With rev-vdW-DF2, we obtain for Ta substituting for one Si atom at a depth of 4.4 Å in Si-terminated C54 TiSi2(111) (a < b < c setting) (remark: the clean surface is partly reconstructed) a height of Ta above the clean surface's top atoms of -4.38 Å, a displacement of Ta from the lattice site of 0.15 Å, a distance from Ta to the nearest Si of 2.57 Å, a distance from Ta to the nearest Ti of 2.63 Å, a Bader charge of Ta of 0.31 e and a largest displacement of a host atom of 0.17 Å.
With r2SCAN with a full core hole, we obtain for an O atom (neighbours Zn at 1.95 Å (which has 4 O), In at 2.05 Å (5 O), In at 2.11 Å (6 O)) in amorphous indium zinc oxide with an atomic In:Zn ratio of 1:1 (non-defective cell, melt-quench realization 1, spectrum broadened by 1 eV, photon energies calibrated using the experimental ZnO peak) (remark: not checked against measurements; a learned potential made the glass) a peak cross-section of the O K-edge absorption (1st of 3 peaks) of 0.93 Mb, a peak cross-section of the O K-edge absorption (2nd of 3 peaks) of 0.78 Mb and a peak cross-section of the O K-edge absorption (3rd of 3 peaks) of 0.50 Mb.
With ωB97M-V without VV10//ωB97X-D3(BJ), we obtain for gaseous PH2Cl (name: chlorophosphine) a dipole moment of 1.46 D and a mean static electronic polarizability of 6.33 Å³.
Calculations on the ligand transfer O* + BBr3 → O-BBr2* + Br*, which hands Br to a top Ga atom (originally bonded to 3 O) on pristine β-Ga2O3(010) (lateral cell area of 1.37 nm²) with r2SCAN+rVV10 (remark: the surface is metastable, as it has a lower form) yield a zero-point correction to the adsorption energy before reaction of 0.04 eV and a zero-point correction to the reaction energy (from the separated reactants to the product) of 0.05 eV.
With PBEsol, we obtain for wurtzite AlN with 50% Y on the cation sublattice (fully relaxed Al24Y24N48 supercell, one special quasi-random structure) (remark: not checked against measurements) a lattice constant a of 3.512 Å and a lattice constant c of 5.112 Å.
Calculations on the gas-phase abstraction Ru(cymene)(tmm) + CH3 → Ru(cyclo[C(C(CH3)2)CHCHC(CH3)CHCH])(tmm) + CH4 (cymene: p-cymene, tmm: trimethylenemethane) with PW6B95-D3(BJ)//ωB97X-D3(BJ) (remark: the same calculation in ωB97M-V missed its lab check on transition metals' reaction enthalpies) yield a reaction enthalpy at 298 K of -85.5 kJ/mol.
Calculations on a B atom (in B2H6; bonded to 4 H, and to Hf of the surface) of reacted B2H6 (rearranged) on clean (-111)-oriented monoclinic HfO2 surface (θ = 0.76 nm⁻²) with r2SCAN on r2SCAN+rVV10 geometries (remark: other products may be lower) yield a Bader charge of B (ground state) of 1.75 e, a Bader charge of B (with the core hole, counting its charge) of -0.06 e and an adsorbate's gain of Bader electrons with the core hole (which overstates the charge transfer) of 0.23.
With r²SCAN, we obtain for monoclinic (P21/c) ZrO2 with Y on 12.5% and Ge on 6.25% of cation sites and compensating vacancies on 3.12% of O sites (fully relaxed Zr26Y4Ge2O62 supercell, one special quasi-random structure) (remark: not checked against measurements) a mean optical permittivity of 4.62.
With B2GP-PLYP-D3(BJ)//ωB97X-D3(BJ), we obtain for the gas-phase dissociative ionization e⁻ + Ti(C5Me5)(OMe)2 → Ti(C5Me5)(OMe)⁺ + OCH3 + 2 e⁻ (remark: not checked against measurements) a thermochemical threshold energy at 0 K of 10.00 eV.
With transition-state theory on r2SCAN+rVV10, we obtain for the reaction [C6H6N]* + WCl5 → Cl* + [C6H6N]WCl4 at a full inhibitor layer of aniline (bound by aniline → C6H6N* + ½ H2; 4.5 per nm²) on clean TiN (100) facet (1.78 nm² surface unit cell, gas-phase pressure of 10 Pa) (remark: not checked against measurements; an inhibitor lifts off the surface, over an unknown barrier; from a constrained structure, not a true saddle; in the adsorbed product the ligand only bridges to the surface; its electronic state is in doubt; the adsorbed precursor is ionized, so this holds only at about one per cell; the separated products may be too high; with estimated vibrations) a log10 of the net rate per site in s⁻¹, ignoring competing reactions (250 °C) of 4.1, a log10 of the net rate per site in s⁻¹, ignoring competing reactions (400 °C) of 4.0 and a log10 of the net rate per site in s⁻¹, ignoring competing reactions (550 °C) of 4.0.
Calculations on a gallium–nitrogen divacancy in α-GaN (global-minimum configuration found for each charge state) with HSE06 (remark: not checked against measurements) yield a relaxation volume (charge 0) of 8.3 Å³, a slope of the formation energy with tensile biaxial strain in the (001) plane (charge 0) of -161 meV/%, a slope of the formation energy with tensile strain under uniaxial stress along [100] (charge 0, minimum over orientations) of -75 meV/% and a slope of the formation energy with tensile strain under uniaxial stress along [100] (charge 0, maximum over orientations) of -45 meV/%.
With HSE06, we obtain for interstitial F in WO3 (space group P21/c) a distance from the F atom to its nearest neighbour, W (charge +2) of 2.02 Å, a distance from the F atom to its nearest neighbour, W (charge +1) of 2.06 Å and a distance from the F atom to its nearest neighbour, W (charge -1) of 1.93 Å.